Computed values

Au-In-Sn compound Au₂In₃Sn (No. 115), Vac_In× center (site 1 of 3), 24-atom cell, from the pure elements by SevenNet-0 (machine-learned potential) -> ΔEf 0.46 eV
scandium orthotantalate (No. 4) by MACE-MPA-0 (machine-learned potential) -> cell volume per atom 11.2 Å³/atom